{"formula": "gas-phase dissociative ionization e⁻ + Mo(NtBu)F2 → Mo(NtBu)F⁺ + F + 2 e⁻", "xc": "PBE0-D3(BJ)//ωB97X-D3(BJ)", "remark": "not checked against measurements", "thermodynamic threshold energy at 0 K [eV]": 12.69}
{"formula": "cubic antiperovskite AlLa3N", "case": "r²SCAN geometry", "xc": "LAK", "remark": "without dispersion, so weakly bound layers or chains may lie too far apart", "ρ₀λ figure of merit in the constant-mean-free-path approximation [×10⁻¹⁶ Ω m²]": 25.2}
{"formula": "bare Mo(110) surface", "case": "Ru atom (bonded to 7 C, and to 4 Mo of the surface) of intact adsorbed (2,4-dimethylpentadienyl)(ethylcyclopentadienyl)ruthenium, at a coverage of 0.89/nm²", "xc": "r2SCAN+rVV10", "remark": "partly dissociated, with a bond stretched by over 18%", "smallest bonded Ru–C distance [Å]": 2.16, "maximum bond distance r_max(Ru–C) [Å]": 2.50, "d_min(Ru_ads–Mo_surf) [Å]": 2.62, "d_max(Ru–Mo) to the surface [Å]": 3.17, "vertical offset Δz from the highest non-H atom of the pre-adsorption surface [Å]": 2.2}
{"formula": "Ge(OH)3-NHGe(OH)3 + HF2⁻ reaction in water (Ge–N cleavage, cluster model of an oxidized Ge nitride surface)", "case": "3 additional explicit H₂O, etchant at 1 mol L⁻¹, associative reaction path", "xc": "B3LYP-D4/C-PCM", "remark": "this method missed its lab check", "free energy rise between the two structures that determine the ωB97M-V barrier (25 °C) [kJ/mol]": 33.2}
{"formula": "Ga2O3 in the amorphous state", "case": "Ga atom (neighbours O at 1.86, 1.87, 1.97 and 2.01 Å; H at 1.69 Å; nearest metal Ga at 2.94 Å; 1.69 Å from the defect) at an O vacancy holding one H (charge 0; as H on metal; the missing O was bonded to 3 Ga; nearest metals Ga at 1.6 Å, Ga at 2.0 Å, Ga at 2.1 Å, Ga at 3.3 Å and Ga at 3.4 Å)", "xc": "HSE06 on r2SCAN geometries", "remark": "not checked against measurements; a learned potential made the glass; this method's Ga and In couplings were 30 to 70% too small in two measured radicals; the isotropic part lacks core polarization; this form is never the stable one in HSE06", "isotropic hyperfine coupling a_iso of gallium-69 [MHz]": 750, "smallest-magnitude ⁶⁹Ga A-tensor principal value [MHz]": 719, "intermediate-magnitude ⁶⁹Ga A-tensor principal component [MHz]": 721, "largest-magnitude ⁶⁹Ga A-tensor principal component [MHz]": 808}
{"formula": "H-passivated Si0.5Ge0.5(001)-2×1, except at the reaction site, pseudomorphic to Si with −2.0% in-plane strain", "case": "reaction SiH2Cl2(g) → SiH2Cl* + Cl* (dissociative adsorption) at the two atoms of one dimer (bare Si and bare Si), cell cross-section 2.36 nm² parallel to the surface", "xc": "HSE06-D3(BJ)//r2SCAN+rVV10", "remark": "not checked against measurements; one random arrangement of the alloy", "binding energy before reaction (negative if bound) [eV]": -0.53, "energy of the product relative to the separated reactants [eV]": -2.56}
{"formula": "EtCOOH adsorbed on TiN(111), with a full layer of O in the places of the next N, and H on one O in three", "case": "coverage 1.08 per nm², intact", "xc": "r2SCAN+rVV10", "remark": "an idealized termination", "surface deformation energy [eV]": 0.10, "E_def(adsorbate) [eV]": 0.15, "interaction term of the adsorption energy, with adsorbate and surface in their deformed geometries [eV]": -1.30, "nonlocal vdW term of the adsorption energy [eV]": -0.32}
{"formula": "Ni2Si", "sg": "#62", "case": "freestanding (001) thin film (t = 0.7 nm), 12 atomic layers, Ni termination top and bottom, bulk-truncated d12(Ni–Si) = 0.64 Å", "xc": "PBEsol on rescaled r2SCAN geometries", "remark": "not checked against measurements", "per-atom excess energy E_exc vs. bulk (0 K) [eV/atom]": 0.441, "excess energy normalized by the nominal surface area at 0 K [J m-2]": 2.33}
{"formula": "a-Al2O3 with an OH site density of 7.2 sites/nm²", "case": "Mo(CO)6 adsorbed on a full inhibitor layer of trichloro(propyl)silane (bound by Si(nPr)Cl3 + H* → SiC3H7Cl2* + HCl; 2.7 per nm²), cell footprint 1.11 nm²", "xc": "transition-state theory on ωB97M-V//r2SCAN+rVV10", "remark": "not checked against measurements; one patch of a glass that a learned potential made; the slab has a lower form; with estimated vibrations", "kB T² d ln k_des/dT for molecular desorption at 250 °C [eV]": 0.69, "log10(k_des/s⁻¹) for molecular desorption at 150 °C": 8.2, "log10(k_des/s⁻¹) for molecular desorption at 250 °C": 9.8, "log10(k_des/s⁻¹) for molecular desorption at 350 °C": 10.8}
{"formula": "single interstitial Mg atom in a-Al2O3", "case": "q = +2, cell-to-cell mean", "xc": "r2SCAN+rVV10 on r2SCAN geometries", "remark": "not checked against measurements; a learned potential made the glass; a lower path may be missing", "effective migration barrier over 10 Å, measured from the lowest site [eV]": 2.89}
{"formula": "threefold-coordinated Si atom bonded to two N and one O, close to the Si2N2O/Si(001) interface", "case": "3.4 Å into the amorphous Si2N2O from interface 2, total charge 0, reaction: Si-H + NH3 → Si-NH2 + H2", "xc": "HSE06 + transition-state theory with a kT/h prefactor", "remark": "one path at one site in one model; the bonds that change differ from those named; not checked against measurements", "log10 of the forward rate constant (s⁻¹) from the ZPE-corrected barrier at 125 °C": -16.1, "log10 of the forward rate constant (s⁻¹) from the ZPE-corrected barrier at 400 °C": -4.0, "log10 of the ZPE-corrected reverse rate constant in s⁻¹ at 125 °C": 0.9, "log10 of the ZPE-corrected reverse rate constant in s⁻¹ at 400 °C": 6.0}
{"formula": "an O vacancy in amorphous In-Ga-Zn oxide (In:Ga:Zn = 1:1:4)", "case": "156-atom sample no. 6", "xc": "r2SCAN + transition-state theory", "remark": "a learned potential made the glass; not checked against measurements; corrected for the glass's own relaxation", "log10 of the defect diffusivity in cm²/s, charge +2, 100 °C": -21.7, "log10 of the defect diffusivity in cm²/s, charge +2, 200 °C": -17.5, "log10 of the defect diffusivity in cm²/s, charge +2, 300 °C": -14.8, "log10 of the defect diffusivity in cm²/s, charge +2, 400 °C": -12.8}
{"formula": "gas-phase reaction ZrCl3(OEt) → ZrCl2(OEt) + Cl", "xc": "a collision-limit estimate on PBE0-D3(BJ)", "remark": "not checked against measurements", "log10 of the upper limit to the high-pressure-limit rate constant (s⁻¹) at 200 °C": -35.7, "log10 of the upper limit to the high-pressure-limit rate constant (s⁻¹) at 300 °C": -26.4, "log10 of the upper limit to the high-pressure-limit rate constant (s⁻¹) at 400 °C": -19.8}
{"formula": "Si-substituted HfO2 (monoclinic, P21/c) with a Si cation fraction of 6.25%", "case": "fully relaxed, single Hf30Si2O64 SQS", "xc": "HSE06 on r2SCAN+rVV10 geometries", "remark": "not checked against measurements", "calculated bandgap (counting any defect levels) [eV]": 5.9}
{"formula": "gaseous RuO4", "case": "name: ruthenium tetroxide", "xc": "binary-encounter-Bethe (BEB) theory on Hartree-Fock orbitals with an ωB97M-V threshold", "remark": "not checked against measurements; its ionization threshold is unsure; Hartree-Fock's electronic state may differ from DFT's", "maximum of the total ionization cross section σ_ion(E) for electron collisions [Å²]": 8.55, "electron energy at the ionization cross section maximum [eV]": 104}
{"formula": "GaN", "sg": "P63mc", "case": "ordered alloy with In on 1 of 4 Ga sites, wurtzite structure, neutral Ga3InN4 cell of symmetry P3m1, In fills whole (0001) planes, in tension along [0001], other stresses relaxed", "xc": "DFT-r2SCAN", "true stress in tension at 14% strain [GPa]": 32.0, "true stress in tension at 14.6% strain [GPa]": 31.9, "true stress in tension at 15% strain [GPa]": 31.6, "true stress in tension at 15.6% strain [GPa]": 31.3, "true stress in tension at 16.2% strain [GPa]": 30.6, "true stress in tension at 17.5% strain [GPa]": 26.9}
{"formula": "reaction of the SnO2 model cluster Sn(OH)3-OSn(OH)3 with HF2⁻ and NH4⁺ in water that breaks the Sn–O bond", "case": "1 M pre-complexed etchant, +3 explicit H2O, new metal-ligand bond forms first", "xc": "PBE0-D3(BJ)/SMD//B3LYP-D4", "remark": "this method missed its lab check; the change with temperature is unreliable; the metal has fewer neighbors than in many solids, so may react far more easily than its film; the metal may hold too few waters; ωB97M-V's barriers on metals are below measured ones; forms with a further bridge, which can be much lower, were left out", "lg(k/s⁻¹) per bond from Eyring theory at 80 °C and c(preassociated etchant) = 1 mol/L": 5.8}
{"formula": "gas-phase electron-impact dissociative ionization e + ZnCl(OAc) → ZnCl⁺ + OAc + 2e", "xc": "ωB97M-V//ωB97X-D3(BJ)", "remark": "not checked against measurements", "thermodynamic threshold energy at 0 K [eV]": 13.30}
{"formula": "gas-phase dissociative ionization e⁻ + ReO2(NMe2) → ReO(NMe2)⁺ + O + 2 e⁻", "xc": "ωB97M-V//ωB97X-D3(BJ)", "remark": "not checked against measurements", "thermodynamic threshold energy at 0 K [eV]": 14.59}
{"formula": "gaseous SeMe(SiH3)", "case": "name: methyl(silyl)selenium", "xc": "PBE0-D3(BJ)//ωB97X-D3(BJ)", "remark": "not checked against measurements", "IE_v [eV]": 8.68, "adiabatic ionization energy [eV]": 8.46, "EA_ad (anion is a loosely bound fragment complex) [eV]": 0.06, "VDE (fragmented anion, loosely held together) [eV]": 2.66}
{"formula": "(NH2 + H)/Si(100)-(2×1) (one pair per dimer, all NH2 on one side of the row)", "case": "Cl atom (bonded to Si of the surface; accepting an H bond from N) of reacted SiH2Cl2 (split into ClH4NSi (with NH2 from the slab, with no bond to the surface) and Cl (on Si)), at a coverage of 0.85/nm²", "xc": "r2SCAN+rVV10", "remark": "other products may be lower", "adsorbate–surface Cl–Si bond length [Å]": 2.11, "d(H···A) of the H-bond accepted from N [Å]": 2.57, "vertical offset Δz from the highest non-H atom of the pre-adsorption surface [Å]": 0.3}
{"formula": "gaseous CH2FCH2", "case": "name: 2-fluoroethyl radical", "xc": "ωB97X-D3(BJ)", "lowest net charge of one CH2 group from Hirshfeld population analysis [e]": 0.02, "most positive CH2 group charge (Hirshfeld) [e]": 0.11, "charge on the F atom from Hirshfeld population analysis (HPA) [e]": -0.13, "lowest spin population on any one CH2 group from Hirshfeld analysis": 0.14, "max Hirshfeld ρ_spin on one CH2 group": 0.85, "Hirshfeld spin population ρ_spin(F)": 0.01}
{"formula": "α-cristobalite SiO2(101) with 4.9 single silanols per nm²", "case": "reaction O-AlMe(OiPr)* + O3 → O-Al(OiPr)(CH2-OOOH)* (oxidant's insertion; following O-H* + AlMe2(OiPr) → O-AlMe(OiPr)* + CH4; the grafted Al is bonded to one O and one OH of the surface), 1.63 nm² cell", "xc": "HSE06-D3(BJ)//r2SCAN+rVV10", "remark": "not checked against measurements", "binding energy before reaction (negative if bound) [eV]": -0.28, "energy of the product relative to the separated reactants [eV]": -1.85, "ΔE_rxn from the separated reactants to the product, at the most favourable site found [eV]": -2.31}
{"formula": "the gas-phase reaction AlH2(OiPr) → AlH + iPrOH", "xc": "transition-state theory on r2SCAN-D4//PBE0-D3(BJ)", "remark": "not checked against measurements", "log10 k_uni (s⁻¹) in the high-pressure limit at 200 °C": -17.5, "log10 k_uni (s⁻¹) in the high-pressure limit at 300 °C": -12.0, "log10 k_uni (s⁻¹) in the high-pressure limit at 400 °C": -8.2}
{"formula": "amorphous Ta2N with one Ta atom replaced by Mg", "case": "sample mean, one value per site", "xc": "DFT-r2SCAN", "remark": "not checked against measurements; a learned potential made the glass", "substitutional formation energy referenced to bulk Mg and bulk Ta [eV]": 0.77}
{"formula": "InGaZnO4 quenched into the amorphous state at 3 K ps⁻¹", "case": "24 Zn atoms, sample 1, generated by quenching, no defect introduced", "xc": "LAK on r2SCAN geometries", "remark": "such values missed their lab check; a learned potential made the glass", "⁶⁷Zn C_Q magnitude averaged over all sites [MHz]": 21.3, "average absolute nuclear quadrupole coupling constant (C_Q) of ⁶⁷Zn for the 18 sites with 4-fold oxygen coordination [MHz]": 22.2, "average absolute nuclear quadrupole coupling constant (C_Q) of ⁶⁷Zn for the 6 sites with 5-fold oxygen coordination [MHz]": 18.7}
{"formula": "decomposition of surface-bound CH3CH(CH3)C(CH3)CH3 to surface-bound CH3C(CH3)C(CH3)CH3 and hydrogen adatom on Ru(10-15)", "xc": "optB88-vdW//rev-vdW-DF2", "remark": "not checked against measurements", "energy of reaction with all species adsorbed separately [eV]": -0.71}
{"formula": "Y3AlC3", "sg": "Pmma", "case": "r2SCAN structure, axes b < a < c", "xc": "r2SCAN + spin-orbit coupling", "remark": "without dispersion, so weakly bound layers or chains may lie too far apart", "ballistic conductance per unit area across the (001) plane [×10¹⁵ S/m²]": 0.193, "ballistic conductance per unit area across the (100) plane [×10¹⁵ S/m²]": 0.312, "ballistic conductance per unit area across the (010) plane [×10¹⁵ S/m²]": 0.325, "ballistic conductance per unit area across the (110) plane [×10¹⁵ S/m²]": 0.360, "ballistic conductance per unit area across the (101) plane [×10¹⁵ S/m²]": 0.294, "ballistic conductance per unit area across the (011) plane [×10¹⁵ S/m²]": 0.315}
{"formula": "monoclinic HfO2(010) between TiN(001) electrodes", "case": "O atom (bonded to 3 Hf at 2.06 to 2.25 Å and 1 La at 2.38 Å; bonded to the added La; 4.4 Å into the monoclinic HfO2(010) from the electrode's outer plane) at La on Hf's site (2.8 Å into the monoclinic HfO2(010) from the electrode's outer plane) in a stack", "xc": "LAK ΔSCF on r2SCAN geometries", "remark": "atoms' shifts narrowly missed their lab check; one small model of the interface; the stack has a lower, rebuilt form; the oxide's binding energies are probably too high", "Fermi-level-referenced O 1s binding energy (calibrated with one measured line) [eV]": 531.24}
{"formula": "gaseous [InCl3]2", "xc": "PBE0-D3(BJ)", "smallest In-Cl interatomic distance, central atom to ligand [Å]": 2.293, "longest In-Cl bond length, centre to ligand [Å]": 2.503, "q_IAO of the central In [e]": 0.96, "QTAIM charge on the central In [e]": 1.66, "interatomic distance between the two central atoms [Å]": 3.596}
{"formula": "Si-Si scission by HF(aq) (Si model cluster: Si(SiH3)2(OH)-SiH3)", "case": "4 additional explicit waters, etchant concentration 1 mol/L, associative mechanism, alternative to the lowest-energy path located", "xc": "ωB97M-V/C-PCM//B3LYP-D4", "remark": "this method missed its lab check", "Gibbs free energy barrier at 25 °C (largest rise from the reactants or any preceding minimum) [kJ/mol]": 106.3}
{"formula": "vapor-phase oxidative addition (OA) step Ru(C6H6) + SiH4 → RuH(C6H6)(SiH3)", "xc": "ωB97M-V on a saddle from the learned potential OrbMol-v2", "remark": "not checked against measurements; DFT didn't confirm this saddle", "electronic energy change from the separated reactants to the transition structure on the singlet potential energy surface [kJ/mol]": 31.6}